Calculated properties

Crystal & Space group & System & Functional & Remark & Result \\
\hline
BiPd14Zr & P4/mmm & neutral Pd-site vacancy (V(Pd)) (site 2 of 5), 32-atom cell, from the pure elements & HSE06 & doubtful: it includes the strain energy of another functional's geometry & E_f 1.16 eV \\
Ta8V & I4/mmm & - & PET-OMat-S (machine-learned potential) & - & GH 35.55 GPa; Hill Young's modulus EH 100.3 GPa; elastic stiffness coefficient c11 233.6 GPa; elastic stiffness coefficient c12 162.8 GPa; elastic stiffness coefficient c13 162.0 GPa; elastic stiffness coefficient c33 234.9 GPa \\
Hf2Ni & I4/mcm & - & TM & doubtful: it includes the strain energy of another functional's geometry & E_f -0.32 eV per atom \\
O4TiV & Pmma & - & r²SCAN & - & mean atomic volume 11.2 A^3/atom \\